First-principles data

| Compound | System | Theory | Remark | Result |
|---|---|---|---|---|
| amorphous SiO2 with 4.1 OH per nm² | band of the antisymmetric deformation of CH3 bonded to N (4 modes per cell) at the reacting site after the step O-H* + O-Hf(C5H5)(NMe2)2* → (O)2Hf(C5H5)(NMe2)* + HNMe2 (earlier: HfCp(NMe2)3 binds at O-H and loses NMe2 as HNMe2), 1.5 nm² cell | r2SCAN+rVV10 | not checked against measurements; one small patch, and a learned potential made the glass; the product may have lower forms | infrared intensity (per cell, field normal to the surface) 7.3 km/mol |
| hydroxylated monoclinic HfO2(-111) with terminal and bridging OH densities of 2.3 and 2.3 nm⁻² respectively | band of the rock of CH3 bonded to Si (mixed with the antisymmetric Si-C stretch of CH3 bonded to Si; the 3rd highest in wavenumber of 3 such; 3 modes per cell) at the reacting site after the step O-H* + SiMe3(NMe2) → O-SiMe3* + HNMe2, computational cell 1.3 nm² in area | PBEsol | not checked against measurements; the product may have lower forms | infrared intensity (per cell, field normal to the surface) 0.5 km/mol |
| Si3N4(0001) (β phase, clean surface) | band of the C-H stretch of CH3 bonded to C (the highest in wavenumber of 3 such; one mode per cell) at the reacting site after the step Hf(NEtMe)4 → Hf(NEtMe)3* + NEtMe*, computational cell 1.5 nm² in area | rev-vdW-DF2 | not checked against measurements; the product may have lower forms | infrared intensity (per cell, field normal to the surface) 0.1 km/mol |
| Si(100)-(2×1):H with one H bonded to each Si of every dimer | band of the antisymmetric deformation of CH3 bonded to C (mixed with the scissor of CH2 bonded to C and N; antisymmetric deformation of CH3 bonded to N; 7 modes per cell) at the reacting site after the step Si-H* + Hf(NEtMe)4 → Si-Hf(NEtMe)3* + HNEtMe, computational cell 1.2 nm² in area | PBEsol | not checked against measurements; the product may have lower forms | infrared intensity (per cell, field normal to the surface) 3.1 km/mol |
| (NH2 + H)/AlN(10-10) at full coverage (one NH2 atop each surface Al, one H atop each surface N) | band of the rock of CH2 bonded to C and N (mixed with the rock of CH3 bonded to C; rock of CH3 bonded to N; the higher in wavenumber of 2 such; one mode per cell) at the reacting site after the step N-H* + Hf(NEtMe)4 → N-Hf(NEtMe)3* + HNEtMe, computational cell 0.9 nm² in area | r2SCAN+rVV10 | not checked against measurements; noisy force constants; the product may have lower forms | infrared intensity (per cell, field normal to the surface) 3.0 km/mol |
| H:Si0.5Ge0.5(100)-2×1 with both atoms of every dimer singly H-terminated | band of the antisymmetric C-H stretch of CH3 bonded to N (the lower in wavenumber of 2 such; 9 modes per cell) at the reacting site after the step Si-H* + Hf(NMe2)4 → Si-Hf(NMe2)3* + HNMe2, computational cell 1.2 nm² in area | PBEsol | not checked against measurements; one random arrangement of the alloy; the product may have lower forms; rough, from few k-points | infrared intensity (per cell, summed over both in-plane directions) 340 km/mol |
| adsorbate-free Cu(111) | band of the bend of CH bonded to two C (mixed with the bend of CH bonded to two C and Cu; the 6th highest in wavenumber of 8 such; one mode per cell) at the reacting site after the step aniline → NHPh* + H* (aniline dissociates at a bond to H), computational cell 0.9 nm² in area | rev-vdW-DF2 | not checked against measurements; the product may have lower forms | infrared intensity (per cell, field normal to the surface) 1.0 km/mol |
| hydroxylated monoclinic ZrO2(-111), with 4.5 bridging OH per nm² | band of the O-H stretch of OH bonded to Hf and Zr (one mode per cell) at the reacting site after the step O-H* + HfCl4 → O-HfCl3* + HCl, 1.3 nm² cell | PBEsol | not checked against measurements; the product may have lower forms; rough, from few k-points | infrared intensity (per cell, summed over both in-plane directions) 130 km/mol |
| H/4H-SiC(0001) with bilayer steps | band of the bend of SiH bonded to three C (2 modes per cell) at the reacting site before the step H* + H* → H2(g) (at an atom of a step's edge and the lower terrace's nearest (C-H and Si-H); with very narrow terraces), computational cell 2.6 nm² in area | PBEsol | not checked against measurements; less sure, as it couples to atoms that were held; rough, from few k-points | infrared intensity (per cell, summed over both in-plane directions) 750 km/mol |
| amorphous Al2O3 with 7.2 F atoms/nm² | band of the Al-F stretch of F bonded to Al (the lower in wavenumber of 2 such; 2 modes per cell), computational cell 1.1 nm² in area | PBEsol | not checked against measurements; one small patch, and a learned potential made the glass; rough, from few k-points | infrared intensity (per cell, summed over both in-plane directions) 380 km/mol |
| GaN(0001) with Ga on-top site coverages θ(OH) = 0.75 and θ(H2O) = 0.25 | band of the wag of OH2 bonded to Ga (mixed with the bend of OH bonded to Ga; the lower in wavenumber of 2 such; one mode per cell), computational cell 1.0 nm² in area | PBEsol | not checked against measurements; the slab has an unscreened polarization field | infrared intensity (per cell, field normal to the surface) 42 km/mol |
| hydroxylated WZ ZnO(10-10) (per nm²: 3.0 terminal OH, 3.0 μ-OH, 3.0 H2O) | band of the torsion of OH bonded to Zn (4 modes per cell), computational cell 1.3 nm² in area | PBEsol | not checked against measurements; rough, from few k-points | infrared intensity (per cell, summed over both in-plane directions) 200 km/mol |